Computed values

Within r2SCAN+rVV10, Sr3Ge2P2 (P2_1/m) is found to have a K_0 of 38 GPa. Within r2SCAN+U, V2Si3O9 (P321) is found to have a K_0 of 122 GPa.